t-HfO$_2$ (100) slab in vacuum (P42/nmc, 8 cation layers), planes indexed in a 3.6 × 3.6 × 5.2 Å lattice, strained by -3% along both in-plane axes, bare surfaces
functional: r2SCAN+rVV10
remark: not checked against measurements
excess energy of the equally strained parent bulk over the zero-strain bulk monoclinic polymorph (P21/c): 194.4 meV per cation